formula, space group, theory, result
Cs2LaPrS4, P2/m, r²SCAN+rVV10 shifted to the HSE06 gap, refractive index n (λ → ∞) 2.16; ε_inf 4.65; refractive index at a wavelength of 589 nm 2.26; double refraction at long wavelengths 0.079; Δn at 589 nm 0.100; constringence 14
α-Na2PtO3, -, DFT-r2SCAN, average QTAIM atomic volume of Na 7.5 Å3; average QTAIM atomic volume of Pt 13.2 Å3; average QTAIM atomic volume of O 13.0 Å3
HfZrZn2, P4/mmm, DFT-r2SCAN, shear modulus 53.5 GPa; Young's modulus 140 GPa; Poisson's coefficient ν 0.31; ρ 9.24 g/cm3; B 120 GPa; elastic anisotropy index Aᵁ 1.6
Co2NiCuN, P4/mmm, DFT-r2SCAN, interband ε_2 at 3 eV 9.9; interband ε_2 at 5 eV 10